Computed values

BSF (P63mc, No. 186) | r2SCAN+rVV10 | volume per atom: 13.6 Å³/atom
Pd3Se4 (C2/m, No. 12) | DFT (LDA) | volume per atom: 18.4 Å³/atom
CoCu2Ga2 (I4/mmm, No. 139) | DFT-r2SCAN | volume per atom: 12.2 Å³/atom
InN (Pnma, No. 62) | DFT-r2SCAN | D_calc: 6.68 g/cc | energy above the convex hull of competing phases: 42 meV atom⁻¹ | cohesive energy (E_coh): 3.64 eV/atom [measured: InN (P63mc): cohesive energy = 3.86 eV per atom (heats of formation); InN (hexagonal, P63mc): density = 6.88 g/cm³ (298 K)]
Pb3SnGe4Te8 (R3m) | r2SCAN+rVV10 | magnetization M: 0.00 μB/atom
Mo3Re2Si3 (I4/m, No. 87) | DFT-r2SCAN | volume per atom: 13.9 Å³/atom
ordered Ge0.5Si0.5N (Pna21, No. 33), temperature: 300 | DFT-r2SCAN | r2SCAN BTE lattice thermal conductivity along c at 300 K: 63.10 W/m-K
Li2Cu5Zn5 (P3m1, No. 156) | DFT-r2SCAN | magnetization M: 0.00 μB/atom